Calculated properties

NaCl3 (Pnma) by r2SCAN -> 3p-projected electron count per Cl site in the occupied bands 5.3, occupied Cl 3p band center relative to the valence band maximum -1.69 eV
Ag5Zn2Al2 (P-1) by r2SCAN -> 4d-projected electron count per Ag site in the occupied bands 9.8, Ag 4d-band center vs. E_F (occupied states) -5.45 eV, 3d-projected electron count per Zn site in the occupied bands 10, Zn 3d-band center vs. E_F (occupied states) -7.83 eV, 3p-projected electron count per Al site in the occupied bands 2.8, Al 3p-band center vs. E_F (occupied states) -3.67 eV